First-principles data

NiCuF₆ (R3̄), (112̄0) surface plane, 12.2-Å-thick slab
functional: vdW-DF-cx
remark: doubtful: it includes the strain energy of another functional's geometry
γ_surf: 0.85 J m-2

Rb₂PuCl₆ (P3̄m1), (101̄0) surface plane, 18.8-Å-thick slab
functional: r²SCAN
remark: doubtful: it includes the strain energy of another functional's geometry
γ_surf: -0.02 J m-2

CrRhAs (P6̄2m), (101̄0) surface plane, 5.5-Å-thick slab
functional: MACE-MPA-0 (machine-learned potential)
remark: not the ground state
γ_surf: 1.24 J m-2

CaSn₂Te₃ (P3̄m1), (101̄0) surface plane, 15.4-Å-thick slab
functional: LDA
remark: doubtful: it includes the strain energy of another functional's geometry
γ_surf: 0.51 J m-2

Ga₂BN₃ (Imm2), (100) surface plane, 7.4-Å-thick slab
functional: r²SCAN
γ_surf: 1.58 J m-2

Zr₃CoGe₂ (Pnma), (100) surface plane, 5.3-Å-thick slab
functional: r²SCAN
γ_surf: 1.83 J m-2

LaRhPdGa₂ (P4/nmm), (100) surface plane, 8.7-Å-thick slab
functional: PET-OMat-S (machine-learned potential)
γ_surf: 1.09 J m-2

ScPdNiGa (F4̄3m), (110) surface plane, 10.9-Å-thick slab
functional: HSE06
remark: doubtful: it includes the strain energy of another functional's geometry
γ_surf: 1.33 J m-2